First-principles data

According to HSE, H_i near the Al2O3/In0.5Ga0.5As(110) interface (6.0 Å into the amorphous Al2O3 from interface 2, the lower (110) face of In0.5Ga0.5As against Al2O3, bonded to 1 O at charge +1, bonded to 2 Al at charge -1) (remark: one site in one model; includes a wider rearrangement of the stack; its depth differs with its charge; this method missed its lab check) has a transition level above valence band of In0.5Ga0.5As (+1/-1) of 0.16 eV, a transition level below conduction band of In0.5Ga0.5As (+1/-1) of 0.36 eV, a transition level above valence band of amorphous Al2O3 (+1/-1) of 3.75 eV and a transition level below conduction band of amorphous Al2O3 (+1/-1) of 1.69 eV.
At the TASK level, a near-interface V_In in a pseudomorphic In0.5Ga0.5As/InP(001) heterostructure (6.7 Å into the InP from interface 1, site bonded to 4 P) (remark: one site in one model; a metastable level in HSE06; the same calculation in HSE06 missed its lab check) shows a transition level above valence band of In0.5Ga0.5As (-2/-3) of 0.40 eV.